a-Ga2O3, O atom (bonded to 3 Ga at 1.82 to 1.97 Å), defect-free, melt-quenched sample 1
functional: HSE06 on r2SCAN geometries
remark: such values missed their lab check; a learned potential made the glass
nuclear quadrupole coupling constant C_Q of ¹⁷O: 5.46 MHz

amorphous oxide with a metal composition of In:Ga:Zn = 2:1:1, O atom (bonded to 2 In and 1 Ga; 3.41 Å from the defect) at interstitial H (charge +1; as a hydroxyl; nearest metals Zn at 2.3 Å, In at 2.6 Å, In at 2.7 Å, In at 2.9 Å and In at 2.9 Å)
functional: HSE06 on r2SCAN geometries
remark: such values missed their lab check; a learned potential made the glass
nuclear quadrupole coupling constant C_Q of ¹⁷O: 5.37 MHz

a-InGaZnO4, O atom (neighbours Ga at 1.91 Å (which has 4 O), Ga at 2.01 Å (4 O), Zn at 2.07 Å (5 O), In at 2.16 Å (5 O); 2.56 Å from the defect) at an O vacancy holding one H (charge +1; as H on metal; the missing O was bonded to 3 In and 1 Ga; nearest metals Ga at 1.9 Å, In at 2.2 Å, In at 2.4 Å, In at 2.6 Å and Ga at 3.6 Å)
functional: r²SCAN
remark: such values missed their lab check; a learned potential made the glass
nuclear quadrupole coupling constant C_Q of ¹⁷O: -1.97 MHz
η (EFG): 0.72

amorphous oxide with a metal composition of In:Ga:Zn = 1:4:1, O atom (bonded to 1 In and 2 Ga at 1.80 to 2.50 Å), defect-free, melt-quenched sample 1
functional: HSE06 on r2SCAN geometries
remark: such values missed their lab check; a learned potential made the glass
nuclear quadrupole coupling constant C_Q of ¹⁷O: 5.52 MHz

amorphous oxide with a metal composition of In:Ga:Zn = 2:1:3, O atom (bonded to 2 Ga and 1 Zn; 2.95 Å from the defect) at interstitial H (charge -1; as H on metal; nearest metals Ga at 1.6 Å, Ga at 2.0 Å, Zn at 2.6 Å, Zn at 3.1 Å and In at 3.3 Å)
functional: HSE06 on r2SCAN geometries
remark: such values missed their lab check; a learned potential made the glass; usually not the lowest form at this charge
nuclear quadrupole coupling constant C_Q of ¹⁷O: 4.46 MHz

amorphous oxide with a metal composition of In:Ga:Zn = 4:2:3, O atom (bonded to 1 In, 1 Ga and 1 Zn; 2.80 Å from the defect) at an O vacancy holding one H (charge +1; as H on metal; the missing O was bonded to 2 In and 2 Ga; nearest metals Ga at 1.8 Å, Ga at 2.1 Å, In at 2.5 Å, In at 2.5 Å and Zn at 3.2 Å)
functional: LAK on r2SCAN geometries
remark: such values missed their lab check; a learned potential made the glass
nuclear quadrupole coupling constant C_Q of ¹⁷O: 4.76 MHz

amorphous oxide with a metal composition of In:Ga:Zn = 1:3:2, O atom (bonded to 2 Ga and 1 Zn at 1.86 to 1.98 Å) (the lower in coupling of 2 such), defect-free, melt-quenched sample 4
functional: HSE06 on r2SCAN geometries
remark: such values missed their lab check; a learned potential made the glass
nuclear quadrupole coupling constant C_Q of ¹⁷O: 3.80 MHz

a-In2O3, O atom (bonded to 4 In at 2.05 to 2.35 Å), defect-free, melt-quenched sample 2
functional: r2SCAN with semicore states
remark: such values missed their lab check; a learned potential made the glass
nuclear quadrupole coupling constant C_Q of ¹⁷O: -2.36 MHz

amorphous gallium zinc oxide with an atomic Ga:Zn ratio of 2:1, O atom (bonded to 2 Ga and 1 Zn; 2.82 Å from the defect) at interstitial H (charge -1; as a hydroxyl; nearest metals Ga at 2.4 Å, Ga at 2.4 Å, Ga at 2.5 Å, Ga at 2.5 Å and Ga at 2.6 Å)
functional: r²SCAN
remark: such values missed their lab check; a learned potential made the glass; metals trap two of the electrons, and in HSE06 such forms are almost never as stable as charge +1
nuclear quadrupole coupling constant C_Q of ¹⁷O: 5.10 MHz
η (EFG): 0.61

amorphous oxide with a metal composition of In:Ga:Zn = 1:2:1, O atom (bonded to 1 Ga and 2 Zn; 3.29 Å from the defect) at an O vacancy holding one H (charge +1; as H on metal; the missing O was bonded to 1 In, 2 Ga and 1 Zn; nearest metals Zn at 1.9 Å, In at 2.0 Å, Ga at 2.4 Å, Ga at 2.9 Å and Ga at 3.2 Å)
functional: r²SCAN
remark: such values missed their lab check; a learned potential made the glass; includes a lasting rearrangement of the glass
nuclear quadrupole coupling constant C_Q of ¹⁷O: 4.42 MHz
η (EFG): 0.64

amorphous indium zinc oxide with an atomic In:Zn ratio of 1:1, O atom (bonded to 3 In and 1 Zn; to 2 In and 1 Zn without the defect; 3.26 Å from the defect) at an O vacancy (charge +2; the missing O was bonded to 4 In; nearest metals In at 1.8 Å, In at 2.3 Å, In at 2.7 Å, In at 2.7 Å and In at 3.4 Å)
functional: r²SCAN
remark: such values missed their lab check; a learned potential made the glass; the structure isn't a minimum in HSE06; includes a lasting rearrangement of the glass
nuclear quadrupole coupling constant C_Q of ¹⁷O: 1.32 MHz
η (EFG): 0.25

amorphous indium gallium oxide with an atomic In:Ga ratio of 3:1, O atom (bonded to 3 In and 1 Ga at 1.93 to 2.22 Å), defect-free, melt-quenched sample 3
functional: r2SCAN with semicore states
remark: such values missed their lab check; a learned potential made the glass
nuclear quadrupole coupling constant C_Q of ¹⁷O: -3.57 MHz